Calculated properties

Sr2InGe (P21/m) was studied in r2SCAN, where its bulk modulus equals 36 GPa.

spinel ZnCo2S4 was studied in HSE06, where its calculated least direct gap equals 2.49 eV and its calculated band gap with spin-orbit coupling equals 1.70 eV.

Within r2SCAN + SOC, NaLi2Sb (Fm-3m) is found to have a valence split off energy of 0.62 eV, a valence spin splitting of 0.00 meV, a valence spin splitting coefficient α of 0.00 eV Å, a conduction spin splitting of 0.00 meV and a conduction spin splitting coefficient α of 0.00 eV Å.

AgCu(NH3)4(SCN)3 (C2/m) was studied in r2SCAN+rVV10, where its energy above hull equals 93 meV/atom, its cohesive energy equals 3.93 eV/atom and its density equals 2.26 g/cm³.

Within r2SCAN, Mg12ZnGa3 (P4/mmm) is found to have a wavelength (dip in reflectance) of 500 nm and a reflectance (dip in reflectance) of 79 %.

Pd6GaAl (Cmmm) was studied in r2SCAN, where its volume equals 15 Å³ per atom.

Within r2SCAN+rVV10, TaBSe (R-3m) is found to have a plasma frequency of 2.90 eV, a rms Fermi velocity of 5.36 ×10⁵ m/s, a resistivity times mean free path of 34.7 ×10⁻¹⁶ Ω m², a lowest plasma frequency of 0.59 eV, a highest plasma frequency of 3.53 eV and a resistivity times mean free path along best axis of 23.6 ×10⁻¹⁶ Ω m².

Hf2NbZn (P4/mmm) was studied in r2SCAN, where its energy of formation equals -0.1 eV per atom.

Within r2SCAN, Sc6Hf2Zr (P-6m2) is found to have a sizes of spin moments (with spin-orbit coupling, Sc) of 0.28 μB and a net spin moment (with spin-orbit coupling) of 2.82 μB per formula unit.

Pr5B2C5 (P4/ncc) was studied in r2SCAN, where its nearest neighbours (B–C) equals 1.46 Å and its nearest neighbours (Pr–C) equals 2.56 Å.

Within r2SCAN + SOC, Cs2TiTeS2 (Cmcm) is found to have a valence spin splitting of 0.00 meV, a valence spin splitting coefficient α of 0.00 eV Å, a conduction spin splitting of 0.00 meV and a conduction spin splitting coefficient α of 0.00 eV Å.

Within r2SCAN+rVV10, C12H8CoN10 (C2/m) is found to have a nearest neighbours (C–H) of 1.08 Å, a nearest neighbours (C–N) of 1.17 Å, a nearest neighbours (N–N) of 1.32 Å and a nearest neighbours (Co–N) of 1.92 Å.